Computed values

AuLaS$_{2}$ in C2/m, monoclinic, (010) surface plane, 11.5 Å thick
functional: DFT-r2SCAN
CBM depth below vacuum: 3.40 eV

CrMo$_{2}$WN$_{4}$ in P-6m2, hexagonal, (11-20) surface plane, 4.2 Å thick
functional: DFT-r2SCAN
γ$_{surf}$: 2.57 J/m²

Ir3InAl2 in P4/mmm
functional: PET-MAD-S 1.6 (machine-learned potential)
formation energy per atom: -0.73 eV per atom

WTa$_{4}$C$_{5}$ in C2/m, monoclinic
functional: vdW-DF-cx
remark: doubtful: it includes the strain energy of another functional's geometry
formation energy per atom: -0.57 eV per atom